Simulation summary

With r2SCAN on HSE06 geometries, we obtain for Ta on Hf's site next to Zr on Hf's site in monoclinic HfO2 in P21/c (charge -1, spin 1, about C1 symmetry) a summed spin population Σρ(Hf) of 0.21 electrons, a summed spin population Σρ(O) of 0.55 electrons, a summed spin population Σρ(Ta) of 1.17 electrons and a summed spin population Σρ(Zr) of 0.07 electrons.

With ωB97M-V/C-PCM//B3LYP-D4, we obtain for the scission of the Si-N bond of Si(NH₂)₂(OH)-NHSiH₃ (a Si3N4 model cluster) by OH⁻ in aqueous solution (1 M etchant, 4 more waters treated explicitly, associative channel) (remark: this method missed its lab check; ωB97M-V's Si-N barriers are far below those from measured etch rates) a Gibbs free energy barrier at 25 °C (largest rise from the reactants or any preceding minimum) of 59.6 kJ mol⁻¹ and a log10 of the pseudo-first-order Eyring rate constant per bond in s⁻¹ at 25 °C and 1 mol/L etchant of 2.3.

Calculations on gaseous RhCl (name: rhodium monochloride) with binary-encounter-Bethe (BEB) theory on G0W0 levels//ωB97X-D3(BJ) (remark: not checked against measurements) yield an electron-impact ionization rate constant (Maxwellian EEDF, Te = 2 eV) of 5.1e-16 m³/s, an electron-impact ionization rate constant (Maxwellian EEDF, Te = 3 eV) of 3.6e-15 m³/s, an electron-impact ionization rate constant (Maxwellian EEDF, Te = 5 eV) of 2e-14 m³/s and an electron-impact ionization rate constant (Maxwellian EEDF, Te = 10 eV) of 8.7e-14 m³/s.

Calculations on Si interstitial defect near the interface between SiO₂ and the underlying Si₃N₄ (2.3 Å from interface 1 on the a-Si₃N₄ side, q = +2: 2 N neighbours, q = -2: 1 N + 3 Si neighbours) with hybrid DFT (HSE06) (remark: one site in one model) yield a net spin polarization N↑ − N↓ in charge state 0 of 0.00 μB, a shortest bond distance from the Si atom, to a neighbouring N, charge state 0 of 1.794 angstrom and an intrinsic atomic orbital (IAO) partial charge of Si in charge state 0 of 0.47 e.